Computed values

1. 2L-HfSe$_{2}$ (antiparallel, AbC AcB → AbC BaC sliding), sites lettered from the bottom, anions in capitals: r2SCAN+rVV10 (remark: not checked against measurements) 2D elastic stiffness c$_{11}$ (single layer) 78.9 N/m, 2D elastic stiffness c$_{12}$ (single layer) 14.5 N/m
2. a parallel bilayer of MoSe2 sliding from AbA BcB to AbA CaC stacking, under a vertical pressure of 4 GPa, sites lettered from the bottom, anions in capitals: r2SCAN+rVV10 (remark: not checked against measurements) 2D elastic stiffness c$_{11}$ (single layer) 121.0 N/m, 2D elastic stiffness c$_{12}$ (single layer) 28.0 N/m
3. parallel MoS$_{2}$ bilayer whose stacking order changes from AbA BcB to AbA CaC as one layer slides over the other, under a vertical pressure of 4 GPa, sites lettered from the bottom, anions in capitals: r2SCAN+rVV10 (remark: not checked against measurements) 2D elastic stiffness c$_{11}$ (single layer) 144.5 N/m, 2D elastic stiffness c$_{12}$ (single layer) 36.0 N/m
4. sliding α-In$_{2}$Se$_{3}$ vdW bilayer (inner cation planes fourfold coordinated, initial stacking AcBbA BcCaB, final stacking AcBbA CaAbC), sites lettered from the bottom, anions in capitals: optB86b-vdW (remark: not checked against measurements) 2D elastic stiffness c$_{11}$ (single layer) 67.0 N/m, 2D elastic stiffness c$_{12}$ (single layer) 26.5 N/m
5. parallel WSe$_{2}$ bilayer whose stacking order changes from AbA BcB to AbA CaC as one layer slides over the other, at -1% biaxial strain, sites lettered from the bottom, anions in capitals: LDA (remark: not checked against measurements) 2D elastic stiffness c$_{11}$ (single layer) 144.7 N/m, 2D elastic stiffness c$_{12}$ (single layer) 24.9 N/m